orthorhombic perovskite lanthanum chromite (constrained to the YCrO$_{3}$ lattice) was studied in SevenNet-l3i5 (machine-learned potential) (remark: without LO-TO splitting), where its top zone-centre optical mode equals 775 cm^-1.
cubic tungsten trioxide (+2% isotropic strain within the (001) plane) was studied in DFT-PBEsol (remark: without LO-TO splitting), where its top zone-centre optical mode equals 575 cm^-1.
Within PET-OMat-S (machine-learned potential), Cu1 Ga1 Si1 (F$\bar{4}$3m, cubic) (constrained to the AgGaSi lattice) (remark: without LO-TO splitting) is found to have a top zone-centre optical mode of 178 cm^-1.
Ga1 Lu1 O3 (P6$_{3}$/mmc, hexagonal) (+1% isotropic strain within the (0001) plane) was studied in DFT-PBEsol (remark: without LO-TO splitting), where its top zone-centre optical mode equals 709 cm^-1.
Within DFT-PBEsol, As1 B1 C2 (Pmm2, orthorhombic) (remark: without LO-TO splitting) is found to have a top zone-centre optical mode of 964 cm^-1.
As1 Cl1 Ti1 (P3m1, trigonal) (+1% isotropic strain within the (0001) plane) was studied in optB88-vdW (remark: without LO-TO splitting), where its top zone-centre optical mode equals 311 cm^-1.
Co2 Ni4 Pd1 Pt1 (Pmmm, orthorhombic) was studied in EAM (force field) (remark: without LO-TO splitting), where its top zone-centre optical mode equals 282 cm^-1.
O6 Pb1 Sn1 Ti2 (P4mm, tetragonal) was studied in MACE-MPA-0 (machine-learned potential) (remark: doubtful: it relaxed to a cell whose proportions differ from the given one's by over 8%; without LO-TO splitting), where its top zone-centre optical mode equals 801 cm^-1.